DFT results

We ran HSE06 on r2SCAN geometries on an O atom (bonded to 1 In, 1 Ga and 1 Zn; 3.88 Å from the defect) at an O vacancy (charge 0; the missing O was bonded to 1 Ga and 3 Zn; nearest metals Ga at 1.5 Å, Zn at 1.5 Å, Zn at 2.6 Å, Zn at 2.7 Å and Ga at 3.6 Å) in amorphous InGaZnO4 (remark: such values missed their lab check; a learned potential made the glass) and found that its NQCC C_Q for ¹⁷O is 5.44 MHz.